First-principles data

crystal; symmetry; method; remark; result
Al2Si; P21/m; DFT-r2SCAN; -; "calculated density 2.58 g/cm^3; energy above the convex hull of competing phases 44 meV per atom; cohesive energy 3.91 eV atom⁻¹; D(EF) 0.26 per eV per atom"
Sn4PoSe3(210); Pm-3m; r²SCAN+rVV10; perhaps lowered by a distortion; surface energy 0.29 J/m²
Fe3Sn7; Im-3m; DFT-r2SCAN; -; "elastic shear modulus 27 GPa; modulus of elasticity 69 GPa"
TiO(SO3); P2_12_12_1; r²SCAN+U+rVV10; -; mean atomic volume 12.4 Å³ per atom